Simulation summary

According to PBEsol, Co3PO7 [R3m] (remark: not the ground state) has an average volume per atom of 10.2 Å³ per atom.
At the SevenNet-l3i5+D3(BJ) (machine-learned potential) level, C2H3AuClN [P21/m] (at p = 2 GPa) shows a lowest q = 0 optical phonon frequency ν_opt (minus sign if imaginary) of 26.75 cm⁻¹.